Computed values

- Pb7S3SeTe3 (R3m, #160): TM (remark: doubtful: it includes the strain energy of another functional's geometry) formation energy -0.49 eV per atom
- CdHg3Se3Te (Amm2, #38): DFT-LDA cell volume per atom 29.9 Å³ per atom